Simulation summary

DFT (r2SCAN) run on CuAu (space group P4/mmm), cleavage on the (110) plane, L10 structure, cut between atomic planes 1.42 Å apart, with Cu outermost on one side and Au on the other finished: cleavage stress σ at an opening of 0.15 Å (unrelaxed) = 9.43 GPa, cleavage stress σ at an opening of 0.3 Å (unrelaxed) = 14.3 GPa, cleavage stress σ at an opening of 0.45 Å (unrelaxed) = 16.5 GPa, cleavage stress σ at an opening of 0.6 Å (unrelaxed) = 17.2 GPa, cleavage stress σ at an opening of 0.7 Å (unrelaxed) = 17.2 GPa, cleavage stress σ at an opening of 0.8 Å (unrelaxed) = 17.1 GPa
DFT (r2SCAN) run on Ti5Si3 (space group #193), cleavage fracture on (0001) planes, Mn5Si3-type structure, cut between atomic planes 1.28 Å apart, with Ti outermost on one side and Ti and Si on the other (remark: r2SCAN probably overstates the clean faces' magnetism) finished: cleavage stress σ at an opening of 0.15 Å (unrelaxed) = 13.3 GPa, cleavage stress σ at an opening of 0.3 Å (unrelaxed) = 21.5 GPa, cleavage stress σ at an opening of 0.45 Å (unrelaxed) = 25.2 GPa, cleavage stress σ at an opening of 0.6 Å (unrelaxed) = 26.9 GPa, cleavage stress σ at an opening of 0.65 Å (unrelaxed) = 27.0 GPa, cleavage stress σ at an opening of 0.8 Å (unrelaxed) = 25.9 GPa
DFT (r2SCAN) run on BeSe (space group F-43m), cleavage on the (100) plane, cut between atomic planes 1.29 Å apart, with Se outermost on one side and Be on the other finished: cleavage stress σ at an opening of 1.05 Å (unrelaxed) = 32.2 GPa, cleavage stress σ at an opening of 1.4 Å (unrelaxed) = 24.7 GPa, cleavage stress σ at an opening of 1.9 Å (unrelaxed) = 11.6 GPa, cleavage stress σ at an opening of 2.6 Å (unrelaxed) = 3.03 GPa, cleavage stress σ at an opening of 3.6 Å (unrelaxed) = 0.73 GPa
DFT (r2SCAN) run on Ru (space group #194), (0001) cleavage through a layer of substitutional Nb on Ru sites, Nb areal density 3.95 nm⁻², i.e. 1 per 4 in-plane primitive cells, uncharged cell, interlayer spacing 2.13 Å at the cut finished: cleavage stress σ at an opening of 2.2 Å (unrelaxed) = 7.87 GPa
DFT (r2SCAN) run on AlN (space group P63mc), cleavage through a sheet of Bi on N sites in the (10-10) plane, wurtzite structure, 1.62 Bi per nm² or 1 per 4 primitive cells of the plane, neutral cell, cut between atomic planes 1.79 Å apart, with Al and N outermost on both sides finished: cleavage stress σ at an opening of 0.25 Å (unrelaxed) = 33.2 GPa, cleavage stress σ at an opening of 0.45 Å (unrelaxed) = 38.4 GPa, cleavage stress σ at an opening of 0.65 Å (unrelaxed) = 36.1 GPa, cleavage stress σ at an opening of 0.9 Å (unrelaxed) = 29.2 GPa, cleavage stress σ at an opening of 1.4 Å (unrelaxed) = 15.3 GPa, cleavage stress σ at an opening of 2.2 Å (unrelaxed) = 4.56 GPa
DFT (r2SCAN) run on Ti (space group P63/mmc), cleavage on the (11-20) plane, cut between atomic planes 1.47 Å apart (remark: in r2SCAN the structure is unstable, or nearly so, even before it's strained; r2SCAN probably overstates the clean faces' magnetism) finished: cleavage stress σ at an opening of 1.9 Å (unrelaxed) = 11.5 GPa, cleavage stress σ at an opening of 2.6 Å (unrelaxed) = 6.38 GPa, cleavage stress σ at an opening of 3.6 Å (unrelaxed) = 2.19 GPa
DFT (r2SCAN) run on MoSi2 (space group #180), cleavage fracture on (10-11) planes, C40 structure, cleavage through an atomic plane whose atoms are apportioned to both fragments, Si termination on both faces (remark: r2SCAN probably overstates the clean faces' magnetism; treated as a metal, though r2SCAN gives it a small gap; this cut was chosen for its relaxed work, and a flat one may break fewer bonds) finished: cleavage stress σ at an opening of 1.05 Å (unrelaxed) = 25.1 GPa, cleavage stress σ at an opening of 1.4 Å (unrelaxed) = 14.5 GPa, cleavage stress σ at an opening of 1.9 Å (unrelaxed) = 6.41 GPa, cleavage stress σ at an opening of 2.6 Å (unrelaxed) = 2.96 GPa, cleavage stress σ at an opening of 3.6 Å (unrelaxed) = 1.10 GPa
DFT (r2SCAN) run on TiN (space group #225), (100) cleavage through a layer of substitutional F on N sites, F at 2.79 atoms per nm² = 1 per 4 primitive cells of the plane, no net charge, fracture between atomic planes spaced 2.12 Å, Ti+N-terminated on both sides finished: cleavage stress σ at an opening of 0.25 Å (unrelaxed) = 27.0 GPa, cleavage stress σ at an opening of 0.38 Å (unrelaxed) = 29.2 GPa, cleavage stress σ at an opening of 0.45 Å (unrelaxed) = 28.8 GPa, cleavage stress σ at an opening of 0.65 Å (unrelaxed) = 24.8 GPa, cleavage stress σ at an opening of 0.9 Å (unrelaxed) = 17.9 GPa, cleavage stress σ at an opening of 1.4 Å (unrelaxed) = 7.41 GPa
DFT (r2SCAN) run on CoSi2 (space group Fm-3m), cleavage on the (211) plane, fluorite-type structure, cut between atomic planes 1.08 Å apart, with Co and Si outermost on both sides finished: cleavage stress σ at an opening of 1.05 Å (unrelaxed) = 23.1 GPa, cleavage stress σ at an opening of 1.4 Å (unrelaxed) = 15.6 GPa, cleavage stress σ at an opening of 1.9 Å (unrelaxed) = 7.30 GPa, cleavage stress σ at an opening of 2.6 Å (unrelaxed) = 2.73 GPa, cleavage stress σ at an opening of 3.6 Å (unrelaxed) = 0.86 GPa
DFT (r2SCAN) run on Si2N2O (space group #36), cleavage fracture on (010) planes, Si2N2O-type (a > b > c), N termination on both surfaces, cleavage between atomic layers 1.37 Å apart finished: cleavage stress σ at an opening of 0.15 Å (unrelaxed) = 31.8 GPa, cleavage stress σ at an opening of 0.3 Å (unrelaxed) = 46.3 GPa, cleavage stress σ at an opening of 0.45 Å (unrelaxed) = 50.7 GPa, cleavage stress σ at an opening of 0.6 Å (unrelaxed) = 49.6 GPa, cleavage stress σ at an opening of 0.8 Å (unrelaxed) = 43.6 GPa, cleavage stress σ at an opening of 1.05 Å (unrelaxed) = 33.6 GPa
DFT (r2SCAN) run on HfSi2 (space group #63), cleavage fracture on (100) planes, C49 phase with c < a < b, cleaved so that one atomic plane's atoms go partly to each side, leaving 1 Hf and 1 Si per cell on top of one surface and 1 Hf and 3 Si per cell on the other (remark: r2SCAN probably overstates the clean faces' magnetism; this cut was chosen for its relaxed work, and a flat one may break fewer bonds) finished: cleavage stress σ at an opening of 0.15 Å (unrelaxed) = 13.8 GPa, cleavage stress σ at an opening of 0.3 Å (unrelaxed) = 22.0 GPa, cleavage stress σ at an opening of 0.45 Å (unrelaxed) = 26.0 GPa, cleavage stress σ at an opening of 0.6 Å (unrelaxed) = 26.9 GPa, cleavage stress σ at an opening of 0.8 Å (unrelaxed) = 25.3 GPa, cleavage stress σ at an opening of 1.05 Å (unrelaxed) = 21.7 GPa
DFT (r2SCAN) run on Zn (space group #194), cleavage fracture on (11-20) planes, bulk interplanar distance at the cut d = 1.30 Å finished: cleavage stress σ at an opening of 0.15 Å (unrelaxed) = 9.16 GPa, cleavage stress σ at an opening of 0.3 Å (unrelaxed) = 14.0 GPa, cleavage stress σ at an opening of 0.45 Å (unrelaxed) = 16.2 GPa, cleavage stress σ at an opening of 0.56 Å (unrelaxed) = 16.6 GPa, cleavage stress σ at an opening of 0.6 Å (unrelaxed) = 16.5 GPa, cleavage stress σ at an opening of 0.8 Å (unrelaxed) = 15.4 GPa